First-principles data

[HISS] GaP, Ta dopant on a Ga site, overall spin moment 0 μB when the defect charge is +2, 1 μB when it is +1 (remark: such values missed their lab check): Eem for electron capture at q = +2 (vertical, if radiative) = 2.04 eV, vertical optical transition energy for electron ionization at q = +1 = 2.36 eV, vertical emission energy for radiative hole capture at charge state +1 = 0.18 eV, E_opt (vertical), hole photoionization to the valence band from charge +2 = 0.50 eV
[r2SCAN+rVV10] rutile TiO2 with 1 Be for Ti and 2 Sb for Ti in 16 formula units, lowest arrangement found, stress-free, space group P1 (remark: not checked against measurements; the rutile cell is partly reconstructed; the rutile cell can't hold a distortion that may lower it): avg. bond distance for Ti = 1.946 Å, shortest Ti–ligand distance = 1.794 Å, effective coordination number (ECN) of titanium = 5.7, max. Ti displacement from ideal site = 0.24 Å, avg. bond distance for Sb = 1.976 Å, shortest Sb–ligand distance = 1.910 Å
[LAK on r2SCAN geometries] Cd-doped ZnO (P63mc, 1.39% of Zn sites substituted, 5.9×10²⁰ cm⁻³), neutral dopants in a periodic supercell, undoped r2SCAN lattice parameters, without SOC (remark: not checked against measurements): doping-induced valence band edge shift (aligned at the host cores) = 0.008 eV, spectral weight PKm(k) of the valence band edge state = 99 %, Cd-projected weight of the valence-band edge = 0.3 %, energy shift of the bottom of the conduction band on doping, with the cores of the host atoms lined up = -0.015 eV, conduction-band-edge spectral weight after doping = 100 %, projection of the CBM state onto Cd = 1.9 %
[RPBE on r2SCAN+rVV10 geometries] zero-bias MIM junction of FE HfO₂(111) (Pca2_1) with Ru(0001) on both sides, 6 cation planes thick, hcp Ru strained to fit the film, abrupt single-domain model, polarization counted from cubic fluorite, with 1/2 H added for each outermost cation at its top interface (remark: not checked against measurements): polarisation-induced change in mean electron barrier Δφn (both interfaces, up state minus down state) = -0.12 eV, energy difference between polarization states (up minus down) = -0.14 J m-2
[harmonic transition-state theory on optB88-vdW//rev-vdW-DF2] AlI₃* → AlI₂* + I*, Al/Cu-terminated θ-CuAl₂(101) (remark: the same calculation in rev-vdW-DF2 missed its lab check on barriers): log10 of the forward rate coefficient in s⁻¹ at 200 °C = 12.3, log10 of the forward rate coefficient in s⁻¹ at 300 °C = 12.3, log10 of the forward rate coefficient in s⁻¹ at 400 °C = 12.3, log10 of the site-normalized backward rate constant in s⁻¹ at unit coverages, 300 °C = 11.7, log10 γ at 300 °C, γ = reaction probability per gas-surface collision = 0.0
[LAK] La-for-Hf substitution in the TiN(001)/a-HfO₂/TiN(001) stack, interface 1, a-HfO₂ side, 5.4 Å from the electrode's surface plane, site bonded to 6 O, 8.6×10¹³ /cm² (remark: one site in one model): charge state at the electrode Fermi level = -1 e, Bader electrons gained by the electrode from the defect = -0.46, Bader charge of the La atom = 2.17 e
[r2SCAN ΔSCF on r2SCAN+rVV10 geometries] bare Ge(100) in the p(2×2) buckled-dimer reconstruction, C atom (in C6H18N3Sn; bonded to 3 H and N; one of 6 alike) of the adsorbed product of the step Sn(NMe2)4 → Sn(NMe2)3* + NMe2*, adsorbate coverage of 0.78 per nm² (remark: its lab check passed, but had no case like this; the product may have lower forms): EB(C 1s) (adsorbate-free surface E_vac = 0, calibrated to one experimental line) = 290.83 eV
[DD-PBE0 on HSE06 geometries] ordered Hf₀.₅Zr₀.₅O₂ (space group Pc, no. 7), complex formed by a vacancy on the O sublattice and an Y dopant on a Hf site, polar orthorhombic phase, Hf and Zr in alternate (001) planes, charge 0, spin 1/2, on the O site with 2 Hf and 1 Zr at a mean 2.11 Å, about C1 symmetry, nucleus: Zr with 7 O at 2.04 to 2.28 Å, 3.54 Å from the atom with the most spin (remark: the isotropic part lacks core polarization): b(⁹¹Zr) (axial hf coupling, A∥ = a + 2b) = -0.61 MHz